| Crystal | Space group | Case | Functional | Remark | Result |
|---|---|---|---|---|---|
| adsorbate-free Ti (0001) facet | - | surface Ti atom (bonded to H and 9 Ti; level with the adsorbate-free surface's top heavy atom; one of 4 alike) beside the adsorbed product of the step H2 → H* + H* (H2 dissociates at a bond to H), coverage 0.84 per nm² | r2SCAN+rVV10 | the product may have lower forms | Ti-H bond distance 1.97 angstrom; min. Ti-Ti bond distance 2.78 angstrom; d_max(Ti–Ti) 2.96 angstrom |
| ZB gallium(III) arsenide | - | Auᵢ, net spin 1 μB at charge 0 and 0 μB at charge -1, in a metastable form at charge -1 | HISS | one charge is never the lowest (negative U) | total mass-weighted distortion ΔQ (0/-1) 6.43 amu^½ Å; maximum displacement of any atom between the q = 0 and q = -1 geometries 0.45 angstrom |
| polar o-HfO₂ with 6.25% of the cations replaced by Gd and 1.56% of the O sites left vacant as compensation | - | (001) film at -3% biaxial strain, one quasi-random Hf30Gd2O63 cell, lowest unconstrained path found for polarization reversal in 32 formula units | DFT (PBEsol) | not checked against measurements; the path passes a structure below both polar states | ferroelectric switching barrier 24.1 meV per formula unit |
| SiF* + H* → HF* + Si* on Rh(100) | - | - | optB88-vdW//rev-vdW-DF2 | not checked against measurements | ΔE_rxn (species adsorbed separately) 1.89 eV |
| amorphous In-Ga oxide (In:Ga = 1:2) | - | Ga atom (bonded to 5 O at 1.88 to 2.04 Å), defect-free, quenched sample 8 | r2SCAN with semicore states | such values missed their lab check; a learned potential made the glass | ⁷¹Ga quadrupole coupling C_Q (eQV_zz/h) -28.8 MHz |
| BN | F-43m | Fe on B's site, net spin 5 μB at charge 0 and 4 μB at charge -1 | r2SCAN meta-GGA | such energies were too low in their lab check | vertical emission energy for radiative capture of an electron by the defect in charge state 0 1.78 eV; vertical photoionisation energy for electron release from charge state -1 2.51 eV; vertical emission energy for radiative hole capture at charge state -1 2.48 eV; E_abs for hole photoemission to the valence band from q = 0 (vertical) 3.22 eV |
| ferroelectric orthorhombic hafnium dioxide | - | W_Hf, net spin 3 μB at charge -1 and 2 μB at charge -2 | HISS | one charge is never the lowest (negative U); from an extrapolated curve; such values missed their lab check | ΔE_rel at q = -2, initial geometry q = -1 1.33 eV; Huang–Rhys factor S for relaxation in charge state -2 from the geometry of charge state -1 46 |
| cubic ordered In₀.₂₅Al₀.₇₅As | #215 | Ta_Al, an ordered alloy | HSE06 hybrid DFT | - | ZPL energy for electron capture by the +1 charge state 1.12 eV; reorganisation energy λ for electron capture by a centre of charge +1 0.12 eV; mean phonon energy Eph for capture of an electron by the +1 charge state 30 meV; lower bound on the Huang–Rhys factor S for electron capture in charge state +1 4.0; classical barrier for electron capture by multiphonon emission at a center of charge +1 2.07 eV; peak emission energy Eem for electron capture at charge +1 (if radiative) 1.00 eV |
| zinc-blende ZnS | - | Ti_Zn, in its lowest form at each charge | DD-r2SCAN | not checked against measurements | trace of the relaxation volume tensor for q = +1, EF at the VBM 8.7 Å^3; relaxation volume (charge state +1, electron reservoir at the CBM) 18.6 Å^3; minimum dE_f/dε over defect orientations for biaxial tensile strain in the (001) plane, q = +1, EF at the VBM -42 meV/%; maximum dE_f/dε over defect orientations for biaxial tensile strain in the (001) plane, q = +1, EF at the VBM -21 meV/%; dE_f/dε for uniaxial stress ∥ [110] (ε > 0 in tension, q = +1, EF = E_VBM, min. over orientations) -21 meV/%; max ∂E_form/∂ε for [110] uniaxial stress, tension positive, maximum taken over orientations, charge state q = +1, εF = VBM -11 meV/% |
| gas-phase dissociation W(O)Et4⁻ → W(O)Et3 + C2H5⁻ | - | - | ωB97M-V//ωB97X-D3(BJ) | not checked against measurements | reaction energy for dissociation at 0 K 3.92 eV |
| gaseous YCl2(OiPr) | - | name: dichloro(isopropoxo)yttrium | G0W0@ωB97X-D3(BJ)//ωB97X-D3(BJ) | not checked against measurements | binding energy of occupied level 1 counted down from the HOMO, degenerate levels counted once 10.7 eV; binding energy of occupied level 2 counted down from the HOMO, degenerate levels counted once 11.4 eV; binding energy of occupied level 3 counted down from the HOMO, degenerate levels counted once 11.5 eV; binding energy of occupied level 4 counted down from the HOMO, degenerate levels counted once 11.9 eV; binding energy of occupied level 5 counted down from the HOMO, degenerate levels counted once 12.3 eV; binding energy of occupied level 6 counted down from the HOMO, degenerate levels counted once 13.2 eV |
| tetragonal W₂N (ditungsten nitride) | #141 | unsupported Ø 0.59 nm nanowire with [001] axial orientation, made, 18 atoms per repeat, as W12N6 | RPBE on rescaled r2SCAN geometries | not checked against measurements | energy per atom relative to the bulk crystal at 0 K 1.189 eV per atom; excess energy per unit nominal surface area at 0 K 2.30 J m⁻² |